orthorhombic Zn₃MnO₄ [Pmn2₁, orthorhombic] was studied in r2SCAN + SOC, where its total spin magnetisation (μ₀M_spin) equals 0.60 T. Within r2SCAN+rVV10, triclinic CH₅PO₃N₂ [P1̄, triclinic] is found to have an avg. Bader charge (C) of 0.80 e, an avg. Bader charge (H) of 0.54 e, an avg. Bader charge (P) of 3.70 e, an avg. Bader charge (O) of -1.51 e and an avg. Bader charge (N) of -1.34 e.